Computed values

We ran DFT (PBEsol) on a 6-atom In cluster on the bare, p(2×2)-reconstructed Si(100) surface with buckled dimers (most stable cluster geometry obtained, surface reaction not included) (remark: the same calculation in r2SCAN+rVV10 missed its lab check; the flat form isn't level) and found that its energy gain per atom on clustering of isolated adatoms (positive if clustering is favorable) is 0.19 eV, its energy to remove one atom from the cluster as an isolated adatom is 0.07 eV, its Eb = (E_slab + n E_atom − E_cluster/slab)/n is 3.08 eV, its E_4 + E_2 − EN (adsorbed clusters, N the total number of atoms) is 0.55 eV and its E_3 + E_3 − EN (adsorbed clusters, N the total number of atoms) is -0.08 eV.